Calculated properties

- Ca$_{4}$La$_{2}$AlInO$_{2}$ in I4/mmm: DFT-LDA (remark: doubtful: the cell and its end members may not have kept one structure) energy of mixing from Ca2LaAlO and Ca2LaInO in the P4/mmm structure 0.475 meV/atom